Calculated properties

IrCoNiAl3 in Amm2, (010) surface, 8.2 Å film / r2SCAN / work function Φ: 4.88 eV
HfPtSi in Pnma, Sb substituting for Si, 1 in 8 / r2SCAN / lattice parameter along the a axis: 6.615 angstrom / cell parameter along the b axis: 3.934 angstrom / lattice constant c: 7.588 angstrom / mean dopant-site bond length (CN = 9): 2.787 angstrom / relative variation of the volume per atom: 2.840 %
L21 TiCu₂Al, substitutional Zr on the Cu site, 1 in 16 / TM / DOS within ~0.4 eV of EF: 0.546 states/eV per atom
LaAgOSe in P4/nmm, (101) surface, 11.2 Å film / LDA (remark: doubtful: it includes the strain energy of another functional's geometry) / specific surface energy: 0.88 J/m2
FeF₃ in I4₁/amd, No. 141, substitutional Ru on the Fe site, 1 in 8 / r2SCAN / lattice parameter along the a axis: 7.333 angstrom / lattice constant c: 10.36 angstrom / mean dopant-site bond length (CN = 6): 1.979 angstrom / relative variation of the volume per atom: 0.765 %
InGa₇Sb₈ in Fmm2, No. 42, substitutional Al on the Ga site (site 3 of 3), 7.14% Al / HSE06 / lattice parameter along the a axis: 8.767 angstrom / cell parameter along the b axis: 17.51 angstrom / lattice constant c: 12.36 angstrom / mean dopant-site bond length (CN = 4): 2.667 angstrom / relative variation of the volume per atom: 0.040 %
LaPtGaN in P4/nmm / TPSS / DOS within ~0.4 eV of EF: 0.339 states/eV per atom
Mo₂Ru₃Ni(11-20) surface in P3m1, No. 156, 8.1 Å film / r2SCAN+rVV10 / work function Φ: 4.30 eV
Co₄NiCu₂ in R3m, No. 160 / r2SCAN / lattice parameter along the a axis: 2.471 angstrom / lattice constant c: 43.51 angstrom
VAl2Cl8 in C2/c / HSE06+D3(BJ) / computed maximum gap around the Fermi energy: 4.541 eV / computed E_gap (HOMO-LUMO): 4.541 eV / maximum site-projected spin moment: 2.632 μ_B
Ba₆NiAu in P-31c, No. 163 / PBEsol (remark: without LO-TO splitting) / highest-frequency Γ mode without LO–TO splitting: 105 cm-1
Mg3Hf2 in R-3m / MS0 (remark: doubtful: it includes the strain energy of another functional's geometry) / ΔEf: 0.04 eV/atom
Co8Ge3Si5 in R3, neutral Co-on-Ge antisite, 64-atom cell, from the pure elements / MACE-MPA-0 (machine-learned potential) / formation enthalpy: 0.57 eV
In₃GaNAs₃(010) surface in Cm, No. 8, 8.1 Å film / HSE12s / E_vac − E_VBM: 5.58 eV
MgVO₃(110) surface in Cmcm, No. 63, 14.0 Å film / LDA / total magnetic moment per atom: 0.20 μ_B/atom
NbCo in P6₃/mmc, No. 194, neutral vacancy on the Nb sublattice (16-fold site), 36-atom cell, Nb-rich / rev-vdW-DF2 (remark: doubtful: it includes the strain energy of another functional's geometry) / formation enthalpy: 2.67 eV
Y₆AuAg₅ in P2/m, No. 10, substitutional Ca on the Y site (14-fold site), 1 in 12 / HSE06 / DOS within ~0.4 eV of EF: 0.554 states/eV per atom
Co₄NiVS₈ in R3m, No. 160, neutral antisite Ni on the S sublattice (next to 4 Co), 28-atom cell / PBEsol / DOS within ~0.4 eV of EF: 0.548 states/eV per atom / near-EF spin polarization: -23.88 % / total spin moment ms of the cell: 4.339 μ_B / maximum site-projected spin moment: 1.349 μ_B
double perovskite NaLaFeWO₆, substitutional Ca on the La site, 1 in 4 / optB88-vdW / DOS within ~0.4 eV of EF: 0.269 states/eV per atom / near-EF spin polarization: -99.74 % / total spin moment ms of the cell: 17 μ_B / maximum site-projected spin moment: 3.726 μ_B
WPt₆Ag in P4/mmm, No. 123, substitutional Mg on the Ag site, 1 in 4 / AM05 / DOS within ~0.4 eV of EF: 0.661 states/eV per atom
Fe₂CoNi₃ in P-3m1, No. 164 / r2SCAN / volume per atom: 11.0 Å3/atom
Ga₇P₂As₃Sb₂ in P1, No. 1, neutral vacancy on the Sb sublattice (site 1 of 2), 28-atom cell, from the pure elements / r2SCAN+rVV10 / formation enthalpy: 2.96 eV
Sc₆Si₂Te₃Se in P-1, No. 2, neutral vacancy on the Te sublattice (site 1 of 2), 36-atom cell / PBEsol / DOS within ~0.4 eV of EF: 0.424 states/eV per atom
HMnCl₃, substitutional Cu on the Mn site in a sheet, 1 in 6 / r2SCAN (remark: not the ground state) / substitution energy: 2.80 eV